| compound | symmetry | case | method | remark | result |
|---|---|---|---|---|---|
| carbon | P63/mmc | graphitic structure, in shear on (0001) along [1-100], other stresses relaxed | rev-vdW-DF2 | so low a stress is rough, and there may be a later peak | τ_true(γ = 7.4%) 0.20 GPa; τ_true(γ = 7.9%) 0.19 GPa; τ_true(γ = 8.8%) 0.16 GPa; τ_true(γ = 10.5%) 0.03 GPa |
| silicon | Fd-3m | ordered alloy with Sn on 1 of 8 Si sites, neutral Si7Sn cell of symmetry P-43m, in shear on (111) along [11-2], other stresses relaxed | r²SCAN | - | τ_true(γ = 1.4%) 0.72 GPa; τ_true(γ = 3.5%) 1.75 GPa; τ_true(γ = 7%) 3.29 GPa; τ_true(γ = 10.5%) 4.56 GPa; τ_true(γ = 14%) 5.57 GPa; τ_true(γ = 17.5%) 6.30 GPa |
| aluminum nitride | P63mc | ordered alloy with B on 1 of 8 Al sites, wurtzite structure, neutral Al7BN8 cell of symmetry P3m1, in shear on (10-10) along [-12-10], other stresses relaxed | RPBE | past the peak, where the crystal may have given way | τ_true(γ = 13%) 11.0 GPa |
| Ga2O3 | C2/m | β-gallia-type structure, axes b < c < a, β = 104°, in shear on (100) along [011], other stresses relaxed | r²SCAN | - | τ_true(γ = 21%) 17.5 GPa; τ_true(γ = 21.9%) 17.7 GPa; τ_true(γ = 22.3%) 17.7 GPa |
| germanium | Fd-3m | in shear on (110) along [1-10], other stresses relaxed | GGA-PBEsol | - | τ_true(γ = 21%) 5.26 GPa; τ_true(γ = 24.5%) 5.37 GPa; τ_true(γ = 28%) 5.43 GPa; τ_true(γ = 31.5%) 5.22 GPa |
| gallium(III) arsenide | F-43m | ordered alloy with Mg on 1 of 8 Ga sites, neutral Ga7MgAs8 cell of symmetry F-43m, in shear on (111) along [11-2], other stresses relaxed | RPBE | - | τ_true(γ = 1.4%) 0.29 GPa; τ_true(γ = 3.5%) 0.73 GPa; τ_true(γ = 7%) 1.43 GPa; τ_true(γ = 10.5%) 2.10 GPa; τ_true(γ = 14%) 2.70 GPa; τ_true(γ = 17.5%) 3.20 GPa |
| SiC | P63mc | 4H polytype, in shear on (10-10) along [0001], other stresses relaxed | GGA-PBEsol | - | τ_true(γ = 1.4%) 2.20 GPa; τ_true(γ = 3.5%) 5.48 GPa; τ_true(γ = 7%) 10.9 GPa; τ_true(γ = 10.5%) 16.1 GPa; τ_true(γ = 14%) 20.9 GPa; τ_true(γ = 17.5%) 25.3 GPa |
| LN | R3c | LiNbO3-type structure, in shear on (01-12) along [01-1-1], other stresses relaxed | r²SCAN | - | τ_true(γ = 1.4%) 1.10 GPa; τ_true(γ = 3.5%) 2.72 GPa; τ_true(γ = 7%) 5.27 GPa; τ_true(γ = 10.5%) 7.61 GPa; τ_true(γ = 12.2%) 8.73 GPa; τ_true(γ = 14%) 9.62 GPa |
| rhodium metal | Fm-3m | under a constant hydrostatic tension of 2 GPa, in shear on (111) along [11-2], other stresses relaxed, stress and strain counted from the hydrostatic state | RPBE | - | τ_true(γ = 1.4%) 1.70 GPa; τ_true(γ = 3.5%) 4.10 GPa; τ_true(γ = 7%) 7.47 GPa; τ_true(γ = 10.5%) 9.80 GPa; τ_true(γ = 12.2%) 10.5 GPa; τ_true(γ = 14%) 10.8 GPa |
| elemental silver | Fm-3m | in shear on (111) along [11-2], other stresses relaxed | r²SCAN | so low a stress is rough, and there may be a later peak | τ_true(γ = 17.5%) 1.21 GPa; τ_true(γ = 21%) 1.02 GPa |
| tantalum mononitride | P-6m2 | WC-type structure, in shear on (11-22) along [11-2-3], other stresses relaxed | GGA-PBEsol | - | τ_true(γ = 1.4%) 4.05 GPa; τ_true(γ = 3.5%) 10.0 GPa; τ_true(γ = 7%) 19.6 GPa; τ_true(γ = 10.5%) 28.4 GPa; τ_true(γ = 14%) 36.4 GPa; τ_true(γ = 17.5%) 43.1 GPa |
| gallium(III) nitride | P63mc | wurtzite structure, in shear on (10-10) along [0001], other stresses relaxed | RPBE | - | τ_true(γ = 21%) 17.2 GPa; τ_true(γ = 24.5%) 19.5 GPa; τ_true(γ = 28%) 21.5 GPa; τ_true(γ = 31.5%) 22.8 GPa; τ_true(γ = 32.4%) 22.8 GPa |
| aluminum | Fm-3m | in shear on (111) along [1-10], other stresses relaxed | r²SCAN | past the first instability in r2SCAN | τ_true(γ = 17.5%) 4.69 GPa; τ_true(γ = 18.6%) 4.74 GPa; τ_true(γ = 21%) 4.62 GPa; τ_true(γ = 24.5%) 3.89 GPa |
| MgO | Fm-3m | in shear on (111) along [1-10], other stresses relaxed | GGA-PBEsol | - | τ_true(γ = 1.4%) 1.60 GPa; τ_true(γ = 3.5%) 3.96 GPa; τ_true(γ = 7%) 7.69 GPa; τ_true(γ = 10.5%) 11.0 GPa; τ_true(γ = 14%) 13.7 GPa |
| Ta | Im-3m | in shear on (112) along [-1-11], other stresses relaxed | GGA-PBEsol | - | τ_true(γ = 1.4%) 0.88 GPa; τ_true(γ = 3.5%) 2.15 GPa; τ_true(γ = 7%) 4.11 GPa; τ_true(γ = 10.5%) 5.50 GPa; τ_true(γ = 14%) 6.29 GPa |
| iridium | Fm-3m | in shear on (111) along [11-2], other stresses relaxed | RPBE | - | τ_true(γ = 1.4%) 2.61 GPa; τ_true(γ = 3.5%) 6.38 GPa; τ_true(γ = 7%) 11.9 GPa; τ_true(γ = 10.5%) 15.9 GPa |